Calculated properties

We ran B3LYP-D4/C-PCM with 12 explicit outer waters on aqueous-phase [ZrCl(H₂O)₇]3+ (dodecahedral, singlet) and found that its mean bond length ⟨Zr–Cl⟩ is 2.546 Å, its mean Zr–O(aqua) distance is 2.240 Å, its number of hydrogen bonds donated to outer-sphere water molecules is 13 and its hydrogen-bond number NHB (donor: outer waters, acceptor: solute) is 0.00.